DFT results

## SiC in P63mc, interstitial He at the C core of the Frank partial of vacancy type, 4H polytype, Burgers vector 1/4[0001], line along ⟨11-20⟩, fault plane (0001), lowest core structure found, one defect per 12.3 Å of line
r2SCAN results
nearest-neighbor distance of He in bulk, q = 0: 2.01 Å
Löwdin charge of He in the bulk, charge state 0: 0.11 e
bulk defect relaxation volume (q = 0): 3.5 Å^3